Calculated properties

* CH<sub>3</sub>CHCH<sub>2</sub>* on Mo(110): optB88-vdW//rev-vdW-DF2 (remark: the same calculation in rev-vdW-DF2 missed its lab check on binding energies) ΔG<sub>ads</sub> (harmonic approximation, 200 °C, 10 Pa) -0.35 eV, ΔG<sub>ads</sub> (harmonic approximation, 300 °C, 10 Pa) -0.08 eV, ΔG<sub>ads</sub> (harmonic approximation, 400 °C, 10 Pa) 0.19 eV